[r2SCAN on r2SCAN+rVV10 geometries] p(2×1)-O/Mo(110) (0.5 ML, threefold hollow), N atom (bonded to 2 C, and to 2 Mo of the surface) of intact adsorbed imidazole, surface concentration Γ = 0.89 nm⁻² (remark: at best metastable, as a reacted form is lower): Bader charge of N (ground state) = -1.33 e, Bader charge of N (with the core hole, counting its charge) = -1.23 e, adsorbate's gain of Bader electrons with the core hole (which overstates the charge transfer) = 0.67
[RPBE] P-segregated Ru(0001)/3C-SiC(111) coincidence interface, Si-terminated, 1 solute per 0.76 nm², 4:3 surface unit cell match, twist angle 30°, SiC strain 1.4% and 1.4% (remark: the same calculation in r2SCAN missed its lab check; an idealized interface, with no sites tried inside the SiC): Rice-Wang change in the work of separation per solute atom (negative if embrittling) (solute on the Ru fracture surface) = -1.54 eV
[PBEsol on r2SCAN geometries] amorphous Ru₄₆W₂₈N₂₆ with an W vacancy, arithmetic mean over sites (remark: not checked against measurements; a learned potential made the glass; only 2 sites gave a value; sites were chosen for an easy hop of the host's atom): barrier for a neighbouring W atom to hop in = 1.29 eV
[PBEsol on HSE06 geometries] Si, substitutional B dopant neighboring a substitutional Pt dopant (BSi–PtSi), charge 0, spin 1/2, about C3v symmetry, nucleus: Si with 1 B at 2.07 Å and 3 Si at 2.38 to 2.40 Å, 2.07 Å from the atom with the most spin, mean of 3 alike (remark: rough, as it's sensitive to the k-mesh; the isotropic part lacks core polarization): isotropic ²⁹Si hyperfine coupling a = 6.89 MHz, axial ²⁹Si hyperfine coupling b (A∥ = a + 2b) = 0.33 MHz
[ωB97M-V//ωB97X-D3(BJ)] an intermediate of the gas-phase ligand exchange Ru(C2H5)Cp(CO)2 + AlCl3 → Ru(C2H5)Cl(CO)2 + AlCpCl2, singlet, with both the old and the new bonds (remark: not checked against measurements): enthalpy at 298 K relative to the separated reactants = -19.5 kJ/mol
[rev-vdW-DF2] (0001) surface of β-Si₃N₄ bearing 6.0 NH₂ and 6.0 NH per square nanometer, band of the antisymmetric N-H stretch of NH2 bonded to Si (one mode per cell) at the reacting site before the step N-HfCl3* + NH3 → N-HfCl2(NH2)* + HCl (earlier: HfCl4 binds at N-H and loses Cl as HCl), 1.5 nm² supercell (remark: such values missed their lab check in r2SCAN+rVV10): harmonic wavenumber = 3526 cm-1
[r2SCAN ΔSCF] amorphous InGaZnO4 (cooled at 270 K/ps), O atom (neighbours Ga at 1.78 Å (which has 4 O), Ga at 1.95 Å (5 O), Ga at 1.96 Å (5 O)), defect-free, quenched sample 7 (remark: not checked against measurements; a learned potential made the glass): core-level O 1s binding-energy shift (relative to its element's mean in the defect-free film) = -0.11 eV
[r2SCAN ΔSCF on r2SCAN+rVV10 geometries] Ru(0001) fully covered with fcc-site H, C atom (in C8H25MoN4; bonded to 3 H and N; one of 8 alike) of reacted Mo(NMe2)4 (turned into C8H25MoN4 (with H from the slab, on Ru)), surface concentration Γ = 0.99 nm⁻² (remark: not checked against measurements; other products may be lower): core-level C 1s binding-energy shift (relative to C bonded to 3 H and N in gaseous Mo(NMe2)4, after adding the adsorbate-free surface's work function) = 0.02 eV, initial-state part of the C 1s shift (relative to C bonded to 3 H and N in gaseous Mo(NMe2)4, after adding the adsorbate-free surface's work function) = 1.85 eV, final-state (screening) part of the C 1s shift (relative to C bonded to 3 H and N in gaseous Mo(NMe2)4, after adding the adsorbate-free surface's work function) = -1.83 eV
[LAK] C_O in the TaC(001)/m-HfO₂(001)/TaC(001) stack, 1.3 Å from the outermost atomic plane of the electrode at interface 1, coordinated by 2 Hf and 1 Ta, 7.5×10¹³ cm⁻² (remark: one site in one model; the defect moves or rebonds away from this site; not checked against measurements): formation energy at the electrode's Fermi level (against graphite and O2 molecules) = 5.84 eV
[r2SCAN+rVV10] borophosphosilicate glass (BPSG) with 3 B and 2 P atoms per 14 Si atoms (Si₂₈B₆P₄O₇₅ cell), reaction Si-O + H2 → Si-H + H-O of one molecule with one Si-O bond, one bond selected for low product energy, r = 1.62 Å, CN(attacked Si) = 4 O, CN(leaving O) = 1 B + 1 Si, angle at the leaving atom 121° (remark: barely checked against measurements; the glass is a bond-switching model; other bonds change too; probably about 0.2 eV too low, to judge by coupled cluster on molecules; includes a lasting rearrangement of the glass): transition-state energy (relative to the free gas and the empty glass) = 2.29 eV
[HSE06-D3(BJ)//r2SCAN+rVV10 with a CCSD(T) cluster correction] α-cristobalite SiO2(101) with 4.9 single silanols per nm², etch step (*O)SiF3 + NH3(g) → *OH + SiF3(NH2)(g) (NH3 breaking the last Si-O back bond; once the site has reacted with 2 HF), 1.63 nm² cell (remark: r2SCAN+rVV10 missed its lab check on barriers; a higher saddle may lie on the way; a lower path may exist): activation barrier (from the adsorbed state) = 1.63 eV, transition-state energy (relative to the separated reactants) = 0.85 eV, reverse barrier (from the adsorbed products) = 0.81 eV, overall barrier (largest rise from any state to a later one, desorption included) = 1.63 eV
[DFT (r2SCAN)] Al vacancy on Al/Mo-terminated A15 Mo3Al(100), non-reconstructed surface, lowest-γ termination (remark: this method missed its lab check on pure metals' adatoms; a lower path may exist; may include the magnetism of the slab's underside; uses lower magnetic states in which it wasn't relaxed; this ideal face wouldn't be stable in equilibrium): migration barrier (along the faster of two perpendicular surface axes) = 2.23 eV, activation energy of diffusion, formation plus migration (along the faster of two perpendicular surface axes, stoichiometric crystal at 300 °C) = 4.55 eV, migration barrier (along the slower of two perpendicular surface axes) = 3.61 eV, activation energy of diffusion, formation plus migration (along the slower of two perpendicular surface axes, stoichiometric crystal at 300 °C) = 5.94 eV